Calculated properties

| Formula | Symmetry | Case | Functional | Remark | Result |
|---|---|---|---|---|---|
| PdWGe | #189 | - | GGA-PBE | - | DOS within ~0.4 eV of EF 0.663 states/eV per atom |
| δ-tungsten mononitride | #187 | Mo_W center, 12.5% Mo doping | GGA-PBEsol | - | DOS within ~0.4 eV of EF 0.502 states/eV per atom |
| TiZrHfN3 | #156 | Bi_Hf center, 1/4 substitution | MS2 | - | DOS within ~0.4 eV of EF 0.327 states/eV per atom |
| SnCu3 | #194 | - | r2SCAN+SOC | - | DOS within ~0.4 eV of EF 0.249 states/eV per atom |
| NiCoSi4 | R-3m | - | GGA-PBE | - | DOS within ~0.4 eV of EF 0.206 states/eV per atom |
| columbium carbide | #139 | Ti_Nb center, -0.8% (001) epitaxial strain, dopant fraction 1/16 | GGA-PBEsol | - | DOS within ~0.4 eV of EF 0.353 states/eV per atom |
| Sn2TaSe6 | #164 | - | PBE+D3(BJ) | - | DOS within ~0.4 eV of EF 0.251 states/eV per atom |
| Heusler SnCo2Ti | - | Al_Sn center, 1/8 substitution | GGA-PBEsol | - | DOS within ~0.4 eV of EF 0.568 states/eV per atom; spin polarisation near the Fermi level 7.78 %; total spin magnetic moment of the cell 14.94 Bohr magnetons; largest on-site spin moment 0.976 Bohr magnetons |
| Si2CGe | #156 | Va_Si^0 center (site 2 of 4), periodic cell with 32 atoms | GGA-PBEsol | - | DOS within ~0.4 eV of EF 0.172 states/eV per atom |
| W2TaHf2C5 | #12 | - | r2SCAN+rVV10 | - | DOS within ~0.4 eV of EF 0.257 states/eV per atom |
| BaNa4K | #187 | - | GGA-PBE | - | DOS within ~0.4 eV of EF 0.750 states/eV per atom |
| VHfSi | #129 | Zr_Hf center, 12.5% Zr doping | DFT-LDA | - | DOS within ~0.4 eV of EF 0.497 states/eV per atom |
| Nb6SiC2N3 | Amm2 | - | GGA-PBE | - | DOS within ~0.4 eV of EF 0.522 states/eV per atom |
| MoTaS3Te | #156 | Te_Mo^0 center, periodic cell with 24 atoms | r2SCAN+D3(BJ)-ATM+SOC | - | DOS within ~0.4 eV of EF 0.448 states/eV per atom |
| rock-salt LaS | Fm-3m | - | optB88-vdW | - | DOS within ~0.4 eV of EF 0.507 states/eV per atom |
| AlInTi4C2 | #187 | - | PBE+rVV10L | - | DOS within ~0.4 eV of EF 0.364 states/eV per atom |
| MoTaS2Se2 | #160 | P_Se center (next to 3 Mo), 1/8 substitution | PBE+D3(BJ) | - | DOS within ~0.4 eV of EF 0.454 states/eV per atom |
| Sr4PtAu3As4 | P63/mmc | - | GGA-PBE | doubtful | DOS within ~0.4 eV of EF 0.179 states/eV per atom; alloy formation enthalpy from the P63/mmc parent compounds SrPtAs and SrAuAs -8.787 meV atom⁻¹ |
| Mo2Zr Laves phase | - | Mo_Zr^0 center, periodic cell with 24 atoms | AM05 | - | DOS within ~0.4 eV of EF 0.713 states/eV per atom |
| In2NAs | #160 | Sn_In center (3-fold site), 12.5% Sn doping | GGA-PBEsol | - | DOS within ~0.4 eV of EF 0.231 states/eV per atom |
| CrPdO2 | #12 | - | DFT-LDA | doubtful: the average over energy may be far from the value at the Fermi level itself, and can even change the other way | DOS within ~0.4 eV of EF 0.350 states/eV per atom |
| C15 Ni2Lu | - | Sc_Lu center, 25% Sc doping | GGA-PBE | - | DOS within ~0.4 eV of EF 0.769 states/eV per atom |
| ordered W0.5Mo0.5Te2 | #31 | - | rev-vdW-DF2 | - | DOS within ~0.4 eV of EF 0.312 states/eV per atom |
| Hg | P6/mmm | - | GGA-PBE | - | DOS within ~0.4 eV of EF 0.170 states/eV per atom |